With transition-state theory with Eckart tunneling on r²SCAN-D4//ωB97X-D3(BJ), we obtain for the reaction Al(CH3)3(g) + SiH2Cl2(g) → Al(SiHCl2)(CH3)2(g) + CH4(g) (remark: not checked against measurements) a decadic logarithm of the reaction rate constant in cm³ per molecule per second at 100 °C in the high-pressure limit of -27.7, a decadic logarithm of the reaction rate constant in cm³ per molecule per second at 200 °C in the high-pressure limit of -25.0, a decadic logarithm of the reaction rate constant in cm³ per molecule per second at 300 °C in the high-pressure limit of -23.1 and a decadic logarithm of the reaction rate constant in cm³ per molecule per second at 400 °C in the high-pressure limit of -21.8. Calculations on a surface Hf atom (bonded to 6 O, and to O of the adsorbate; 1.6 Å below the adsorbate-free surface's top heavy atom; one of 2 alike) beside the adsorbed product of the step O-H* + Hf(OiPr)4 → O-Hf(OiPr)3* + iPrOH on hydroxylated m-HfO2(-111) slab with 2.3 singly coordinated and 2.3 bridge-bonded OH groups per nm² of surface (coverage = 0.76/nm2) with r²SCAN on r²SCAN+rVV10 geometries (remark: the product may have lower forms) yield a Bader atomic charge q(Hf) in the electronic ground state of 2.67 e and a Bader charge of Hf with the core hole (hole charge included) of 2.83 e. With scalar-relativistic MP2, we obtain for an isolated pair of neutral Zr and Ba atoms (lowest electronic state found, head-on collision, by centre-of-mass energy) (remark: not checked against measurements) a closest-approach distance at 1000 eV of 0.710 Å and a closest-approach distance at 3000 eV of 0.507 Å. Calculations on a Cu_Ga center in CuAu-I ordered In0.5Ga0.5As (ordered alloy, lowest-energy configuration for each charge state) with hybrid DFT (HSE06) (remark: not checked against measurements) yield a relaxation volume at charge -2, Fermi level at the top of the valence band of -3.8 Å3, a relaxation volume in charge state -2 with the Fermi level at the conduction band minimum of -37.1 Å3, a sensitivity of the defect formation energy to biaxial tensile strain in the (001) plane, charge state -2, electron chemical potential at the VBM of 74 meV/% and a dE_f/dε under uniaxial stress ∥ [100] (tetragonal setting, tensile ε > 0, charge state -2, E_F = E_VBM) of 36 meV/%. Calculations on tetragonal (P42/nmc) Hf0.5Zr0.5O2 with Pb on 9.38% of the cation sites and compensating vacancies on 4.69% of the O sites (stress-free, one quasi-random Zr15Hf14Pb3O61 cell) with r²SCAN+rVV10 (remark: the tetragonal cell is distorted, and is tetragonal only on average) yield a Born effective charge Z* of Pb (average) of 3.40 e, a Born effective charge Z* of Hf (average) of 5.29 e, a Born effective charge Z* of Zr (average) of 5.35 e and a Born effective charge Z* of O (average) of -2.70 e. With HSE06-D3(BJ)//r²SCAN+rVV10, we obtain for the etch step SOCl2(g) → Cl (on 1 Ti) + SOCl (on 1 O and 1 Ti) (SOCl2 breaking its S-Cl bond) on clean anatase TiO2(101) surface (cell area 1.16 nm²) (remark: not checked against measurements) a reactant adsorption energy (negative if bound) of -0.92 eV and a reaction energy ΔE_r (product relative to isolated reactants) of -1.44 eV. Calculations on RuO4 adsorbed on a full inhibitor layer of HCOOH (bound by HCOOH + OH* → CHO2* + H2O; 4.1 per nm²), less one molecule per cell, on amorphous SiO2 with 4.1 OH per nm² (1.45 nm² cell, gas at 10 Pa) with transition-state theory on rev-vdW-DF2//r²SCAN+rVV10 (remark: not checked against measurements; one patch of a glass that a learned potential made; the slab has a lower form; with estimated vibrations) yield a log10 θ_eq of the intact molecule at 250 °C, neglecting reactions of -7.5. With B2GP-PLYP-D3(BJ)//ωB97X-D3(BJ), we obtain for the reaction CoH2F(g) + e⁻ → CoH2(g) + F⁻(g) (remark: not checked against measurements; a ground state's spin is unsure; a species has a lower, rearranged form) a thermochemical onset at 0 K of -0.01 eV. Calculations on CH4 adsorbed on Si(111), with one CH3 on each top Si atom (coverage 0.87 per nm², intact) with rev-vdW-DF2//r²SCAN+rVV10 (remark: not checked against measurements) yield an adsorption energy E_ads (negative = exothermic) of -0.10 eV. Calculations on the aqueous etch step in which OH⁻ breaks the Si-N bond of Si(OH)2-NH in silicon nitride modeled as the ring cluster Si(OH)2NH(SiH2NH) (3 extra explicit H2O, [etchant] = 1 M, associative pathway) with r²SCAN-D4/SMD//B3LYP-D4 (remark: this method missed its lab check; in ωB97M-V/SMD it lies below a neighboring minimum, so is no barrier from that side) yield a G_rel of the second TS (Si–N bond rupture with 2 H transfers, 25 °C, isolated reactants = 0) of -15.1 kJ/mol. Calculations on an O atom (bonded to 3 In; 2.90 Å from the defect) at interstitial H (charge +1; as a hydroxyl; nearest metals Zn at 2.4 Å, In at 2.7 Å, In at 2.9 Å, In at 2.9 Å and In at 2.9 Å) in amorphous indium gallium zinc oxide with an atomic ratio of In:Ga:Zn = 5:1:3 with DFT (r2SCAN) (remark: not checked against measurements; a learned potential made the glass; includes a lasting rearrangement of the glass; without the cell's charged background, about 0.2 eV higher per unit of positive charge; with the core hole its sign may differ) yield an initial-state oxygen 1s core-electron binding energy minus its mean value in the film without defects of -0.11 eV and an initial-state O 1s core-level binding energy shift relative to the same atom in the defect-free structure of 0.41 eV. With hybrid DFT (HSE06), we obtain for In on Si's site near the interface of SiO2 on Si(001) (3.6 Å from interface 1 on the Si side) (remark: one site in one model; shallow levels aren't counted) an equilibrium charge state at E_F = E_VBM of Si of 0.00 e and a q(E_F = E_C), Si of -1 e. With r²SCAN+rVV10, we obtain for a free-standing (100) film of 6 cation layers cut from monoclinic (P21/c) Hf0.5Zr0.5O2 (Hf and Zr in alternate planes, 2×1 cell, bare) (remark: this method missed its lab check) an interlayer relaxation between cation layers 1 and 2 relative to the bulk (numbered from the surface, averaged over both faces) of -2.1 %, an interlayer relaxation between cation layers 2 and 3 relative to the bulk (numbered from the surface, averaged over both faces) of 0.2 % and an interlayer relaxation between cation layers 3 and 4 relative to the bulk (numbered from the surface, averaged over both faces) of -0.3 %. Calculations on Mg on In's site with added H near the interface of amorphous HfO2 on amorphous In3GaZn2O8 (3.2 Å into the amorphous In3GaZn2O8 from interface 1) with DFT (r2SCAN) (remark: one site in one model; not checked against measurements) yield a binding energy of H relative to interstitial H at 6.3 Å into the amorphous In3GaZn2O8, positive for bound, E_F at the a-In3GaZn2O8 VBM of 0.01 eV, an E_b (positive if bound) vs. interstitial H 6.3 Å into amorphous In3GaZn2O8, E_F at mid-gap of amorphous In3GaZn2O8 of 0.29 eV and an E_b (positive if bound) vs. interstitial H 6.3 Å into amorphous In3GaZn2O8, E_F at the conduction band minimum of amorphous In3GaZn2O8 of 0.29 eV. With DFT (PBEsol), we obtain for wurtzite GaN with Ti on 18.8% of the cation sites and compensating vacancies on 6.25% of the cation sites (stress-free, one quasi-random Ga36Ti9N48 cell, single domain) (remark: not checked against measurements) a piezoelectric constant e33 of 1.05 C/m2, a piezoelectric constant e31 of -0.31 C/m2, a piezoelectric constant e15 of -0.17 C/m2 and a piezoelectric stress constant e31,f of a clamped thin film of -0.66 C/m2. Calculations on the gas-phase dissociative electron attachment e⁻ + Ir(acac)(CO)2 → Ir(CO)2 + acac⁻ (acac: acetylacetonato) with B2GP-PLYP-D3(BJ)//ωB97X-D3(BJ) (remark: not checked against measurements) yield a thermochemical onset at 0 K of 1.97 eV. With r²SCAN+rVV10, we obtain for polar orthorhombic (Pca21) HfO2 with Er on 6.25% of the cation sites and compensating vacancies on 1.56% of the O sites ((001) film at -2% biaxial strain, one quasi-random Hf30Er2O63 cell) (remark: not checked against measurements) a unit-cell dimension a of 5.139 Å, a lattice constant b of 4.931 Å and a c of 5.140 Å. Calculations on N on O's site in bixbyite In2O3 (space group Ia-3) (charge 0, spin 1/2, about C1 symmetry, nucleus: O with 4 In at 2.17 to 2.21 Å, 2.84 Å from the atom with the most spin) with r²SCAN on HSE06 geometries (remark: in a test radical the isotropic part was over 25% off the all-electron value) yield an isotropic hyperfine parameter a for ¹⁷O of -11.9 MHz and an anisotropic ¹⁷O hyperfine coupling constant b (A∥ = a + 2b) of -7.65 MHz. Calculations on the aqueous equilibrium [TiF2(OH)2(H2O)2] ⇌ [TiF2(OH)3(H2O)]⁻ + H⁺ with LC-ωPBE-D3(BJ)/SMD//B3LYP-D4 with no outer waters and a literature proton hydration energy (remark: the same calculation in ωB97M-V/SMD missed its lab check; the method's mean absolute error on like measurements is 4.1 log units) yield a pK_a at 25 °C of 9.2. With r²SCAN+rVV10, we obtain for In,Nb-codoped polar orthorhombic Hf0.5Zr0.5O2 (Pca2₁) with 12.5% In and 12.5% Nb on the cation sites (no applied stress, one quasirandom Hf12Zr12In4Nb4O64 supercell, single-domain homogeneous reversal, Pbcm-mediated, O crossing from one side of the cation planes to the other) a saddle-point volume per cation site of 32.70 Å3 and a computed E_gap (at the transition state) of 3.55 eV. Calculations on the gas-phase dissociative electron attachment e⁻ + AlMe(NH3) → Al(NH3) + CH3⁻ with PBE0-D3(BJ)//ωB97X-D3(BJ) (remark: not checked against measurements; a structure keeps a stray imaginary mode) yield a thermochemical onset at 0 K of 2.90 eV. With hybrid DFT (HSE06), we obtain for an In_C center in cubic diamond (carbon) (remark: not checked against measurements) a maximum stable charge state of 1 e and a lowest stable charge state of -1 e. Calculations on a threefold-coordinated Si atom bonded to one Ge, one O and one Si near the interface of SiO2 with Si0.5Ge0.5(001) pseudomorphically strained to Si (0.7 Å into the Si0.5Ge0.5 from interface 2, Fermi level at the VBM of Si0.5Ge0.5, against H2 molecules) with HISS (remark: one site in one model; not checked against measurements) yield a ΔE_f (q = +1) from the H-terminated site of 0.92 eV, a ΔE_f (q = 0) from the H-terminated site of 1.12 eV and a ΔE_f (q = -1) from the H-terminated site of 2.34 eV. With RPBE on rescaled PBEsol geometries, we obtain for the C adatom on the (0001) surface of ruthenium (Ru) (space group P63/mmc) ((01-19) vicinal, no reconstruction, terraces averaging 10.5 Å in width separated by alternating A- and B-type steps, coverage of one C per 8.1 Å of step, C adsorbed at the close-packed A-step with a square microfacet, binding to 2 Ru in the edge row and 2 Ru at the bottom of the step) (remark: not checked against measurements) a ΔE vs. lowest-energy terrace site of -0.03 eV. Calculations on a short-circuited Pt(111)/Hf0.5Zr0.5O2(111)/Pt(111) capacitor with the film in the ferroelectric Pca2_1 phase (6 cation planes thick, ordered alloy, fcc Pt strained to fit the film, abrupt single-domain model, polarization counted from cubic fluorite, polarized from bottom to top, with one O vacancy in the outermost layer at the top interface, one per 45 Å², neutral cell, planes counted from the interface that the polarization points away from) with r²SCAN+rVV10 (remark: not checked against measurements; an electrode reconstructed) yield a layer-resolved density of states at E_F for cation layer 1 of 0.033 per eV per cation, a layer-resolved density of states at E_F for cation layer 2 of 0.0021 per eV per cation, a layer-resolved density of states at E_F for cation layer 3 of 0.00012 per eV per cation, a layer-resolved density of states at E_F for cation layer 4 of 0.00015 per eV per cation, a layer-resolved density of states at E_F for cation layer 5 of 0.0029 per eV per cation and a layer-resolved density of states at E_F for cation layer 6 of 0.054 per eV per cation. With DFT (r2SCAN), we obtain for high-Σ asymmetric grain boundary in fcc Cu (Σ75, 52.2°, planes (3 -4 0)/(2 -11 10)) with interstitial C (70 sites prescreened with a machine-learned potential, this one at rank 2 from the most stable, 1.04 solute atoms per square nanometre) a nearest-neighbor C-Cu distance (shortest) of 1.97 Å, a Bader charge on the carbon solute of -1.04 e and a Voronoi polyhedron volume of the C impurity of 7.7 Å3. Calculations on gaseous Ni(CH2CHCH2)(HCOO) with ωB97X-D3(BJ) yield a dipole moment of 2.03 D. Calculations on the gas-phase dissociative electron attachment e⁻ + AlMe2F → AlMe2 + F⁻ with r²SCAN-D4//ωB97X-D3(BJ) (remark: not checked against measurements) yield a thermochemical onset at 0 K of 3.50 eV. Calculations on N on O's site next to a vacancy of O in alpha-Al2O3 (space group R-3c) (in its lowest form at each charge) with hybrid DFT (HSE06) (remark: not checked against measurements) yield a ΔE_f (q = +1, E_F = E_VBM) at a hydrostatic volume change ΔV/V_0 = -1.5% of 114 meV, a ΔE_f (q = +1, E_F = E_VBM) at a hydrostatic volume change ΔV/V_0 = +1.5% of -118 meV, a ΔE_form (-2% biaxial strain, (001) plane, q = +1, E_F at VBM) of 232 meV, a ΔE_form (+2% biaxial strain, (001) plane, q = +1, E_F at VBM) of -92 meV, a strain-induced shift in formation energy for the lowest-energy defect orientation, uniaxial stress along [100], -1% strain, q = +1, E_F = E_VBM of 21 meV and a strain-induced shift in formation energy for the lowest-energy defect orientation, uniaxial stress along [100], +1% strain, q = +1, E_F = E_VBM of -51 meV. Calculations on tetragonal (P42/nmc) HfO2 with Zr on 25% of the cation sites, with the dopants filling adjacent cation planes in turn, normal to the polar phase's b axis (stress-free, Hf24Zr8O64 cell) with DFT-LDA yield a computed E_gap (counting any defect levels) of 4.29 eV. Calculations on In-O cleavage by HF(aq) in a model of In silicate (cluster: [In(OH)3-OSi(OH)3]⁻) (extra explicit waters: 3, etchant: 1 M, path: new group binds to the metal first) with ωB97M-V/C-PCM//B3LYP-D4 (remark: this method missed its lab check; includes the metal's uptake of water; the metal may hold too few waters; forms with a further bridge, which can be much lower, were left out) yield a ΔG_RC relative to isolated reactants (T = 25 °C) of -33.4 kJ/mol, a ΔG of TS1 for In-F bond formation at 25 °C with respect to the separate reactants of -3.8 kJ/mol, a relative Gibbs energy of intermediate 1 (bond intact, new group other than H2O on the metal center, 25 °C, separated reactants = 0) of -50.5 kJ/mol, a Gibbs free energy of TS2 (2 H transfers) relative to the separated reactants at 25 °C of -16.1 kJ/mol, a ΔG of the second intermediate vs. separated reactants (bond intact, new ligand other than H2O on the metal, 25 °C) of -35.9 kJ/mol and a free energy of the third transition state (In-O bond breaking) with respect to the isolated reactants at 25 °C of -15.4 kJ/mol. Calculations on an In atom (bonded to 5 O at 2.03 to 2.23 Å) in a-InGaZnO4 (low density, 4.75 g/cc) (melt-quench model no. 2, without defects) with r²SCAN with semicore states (remark: such values missed their lab check, which had only other elements; a learned potential made the glass) yield a ¹¹⁵In C_Q of 452 MHz.